Simulation summary

At the r2SCAN meta-GGA level, interstitial O near the interface of amorphous HfO2 on amorphous InGaZn4O7 (3.1 Å into the amorphous InGaZn4O7 from interface 1, bonded to 1 Ga + 1 In + 2 Zn at charge 0, bonded to 1 Ga + 1 In + 2 Zn at charge -2) (remark: one site in one model; a metastable level in HSE06; the glass itself may hold the carrier; includes a wider rearrangement of the stack; the same calculation in HSE06 missed its lab check) shows a defect level (0/-1) above E<sub>V</sub> of a-InGaZn<sub>4</sub>O<sub>7</sub> of 1.00 eV and a defect level (-1/-2) above E<sub>V</sub> of a-InGaZn<sub>4</sub>O<sub>7</sub> of 0.89 eV.

According to HSE06 hybrid DFT, an O vacancy with added NH near the interface of amorphous Al2O3 on amorphous InGaZn4O7 (0.2 Å into the amorphous Al2O3 from interface 1) (remark: one site in one model; one charge is only metastable; the passivant doesn't stay bonded at the defect; this method missed its lab check) has a defect level (0/-1) above E<sub>V</sub> of a-InGaZn<sub>4</sub>O<sub>7</sub> of 5.44 eV and a defect level (0/-2) above E<sub>V</sub> of a-InGaZn<sub>4</sub>O<sub>7</sub> of 3.76 eV.